Computed values

compound & symmetry & case & experimental value & theory & remark & result \\
\hline
NbSn$_{2}$PtSe$_{8}$ (niobium tin platinum selenide) & P2/m & - & - & rVV10 & - & mean density of states in a window of roughly ±0.4 eV centred on E$_{F}$ 0.432 states/eV per atom; VRH shear modulus G 16.08 GPa; Young's modulus (Voigt–Reuss–Hill average) 42.18 GPa; Poisson's ratio (Voigt–Reuss–Hill average) 0.312 \\
ordered Rb$_{0.5}$K$_{1.5}$O & P$\bar{4}$m2 & - & - & DFT (PBEsol) & - & theoretical E$_{gap}$ 1.64 eV \\
InAsS4 & I-4 & - & - & DFT (r2SCAN) & without LO-TO splitting & highest Γ-point phonon frequency 411 1/cm \\
TiGeSi$_{2}$O$_{8}$ & Immm & under biaxial strain of +1.6% in the (001) plane, other dimensions fixed & - & DFT (r2SCAN) & without LO-TO splitting & highest Γ-point phonon frequency 884 1/cm \\
BaRhCoSb2 & I-4m2 & - & - & DFT (PBEsol) & - & B$_{0}$ 66 GPa \\
Bi$_{2}$Se$_{3}$ (bismuth selenide) & P2$_{1}$/m & - & Bi2Se3 (R-3m): formation enthalpy = -33.45 kcal/mol, or -0.2901 eV/atom (298 K, thermochemical measurement) & DFT (PBEsol) & - & ΔE$_{f}$ -0.36 eV/atom \\
SrAu$_{2}$Sn intermetallic & R$\bar{3}$m & - & - & DFT (LDA) & - & mean density of states in a window of roughly ±0.2 eV centred on E$_{F}$ 0.402 states/eV per atom; Fermi-surface average of v$_{F}$ 8.149 10⁵ m/s \\
FeAu$_{5}$ intermetallic & Cmmm & at the lattice parameters of PdAu$_{5}$ & - & DFT (r2SCAN) & without LO-TO splitting & highest Γ-point phonon frequency 160 1/cm \\